Calculations on ZrGa2-type Al$_{2}$Ti (a < b setting) with RPBE + Boltzmann transport (remark: the same calculation in r2SCAN missed its lab check) yield a phonon-limited electrical resistivity along a at 373 K of 19.6 μΩ-cm, a ρ$_{b}$(373 K), phonon-limited of 27.4 μΩ-cm, a ρ$_{c}$(373 K), phonon-limited of 34.0 μΩ-cm and a phonon-limited electrical resistivity at 373 K, averaged over directions of 25.6 μΩ-cm.
With r2SCAN + Boltzmann transport, we obtain for tetragonal yttrium dicarbide [I4/mmm, #139] (remark: this method missed its lab check) a phonon-limited electrical resistivity along a at 373 K of 23.9 μΩ-cm, a ρ$_{c}$(373 K), phonon-limited of 12.9 μΩ-cm and a phonon-limited electrical resistivity at 373 K, averaged over directions of 18.6 μΩ-cm.
With r2SCAN + Boltzmann transport, we obtain for Re3N [P-6m2] (remark: this method missed its lab check) a phonon-limited electrical resistivity along a at 373 K of 22.1 μΩ-cm, a ρ$_{c}$(373 K), phonon-limited of 14.3 μΩ-cm and a phonon-limited electrical resistivity at 373 K, averaged over directions of 18.7 μΩ-cm.
With r2SCAN + Boltzmann transport, we obtain for LuNi2Si2 [I4/mmm] (remark: this method missed its lab check) a phonon-limited electrical resistivity along a at 373 K of 26.3 μΩ-cm, a ρ$_{c}$(373 K), phonon-limited of 14.5 μΩ-cm and a phonon-limited electrical resistivity at 373 K, averaged over directions of 20.7 μΩ-cm.
With RPBE + Boltzmann transport, we obtain for MgAlSi [Pnma, #62] (remark: the same calculation in r2SCAN missed its lab check) a phonon-limited electrical resistivity along a at 373 K of 41.3 μΩ-cm, a ρ$_{b}$(373 K), phonon-limited of 11.1 μΩ-cm, a ρ$_{c}$(373 K), phonon-limited of 14.6 μΩ-cm and a phonon-limited electrical resistivity at 373 K, averaged over directions of 16.4 μΩ-cm.
With RPBE + Boltzmann transport, we obtain for LaCu$_{2}$ [P6/mmm, #191] (remark: the same calculation in r2SCAN missed its lab check) a phonon-limited electrical resistivity along a at 373 K of 20.7 μΩ-cm, a ρ$_{c}$(373 K), phonon-limited of 35.8 μΩ-cm and a phonon-limited electrical resistivity at 373 K, averaged over directions of 24.1 μΩ-cm.
With PBEsol + Boltzmann transport, we obtain for LuNi$_{2}$Ge$_{2}$ [I4/mmm, #139] (remark: the same calculation in r2SCAN missed its lab check) a phonon-limited electrical resistivity along a at 373 K of 38.4 μΩ-cm, a ρ$_{c}$(373 K), phonon-limited of 19.6 μΩ-cm and a phonon-limited electrical resistivity at 373 K, averaged over directions of 29.1 μΩ-cm.
With RPBE + Boltzmann transport, we obtain for CaAg [Cmcm, #63] (remark: the same calculation in r2SCAN missed its lab check) a phonon-limited electrical resistivity along a at 373 K of 18.3 μΩ-cm, a ρ$_{b}$(373 K), phonon-limited of 14.8 μΩ-cm, a ρ$_{c}$(373 K), phonon-limited of 8.70 μΩ-cm and a phonon-limited electrical resistivity at 373 K, averaged over directions of 12.6 μΩ-cm.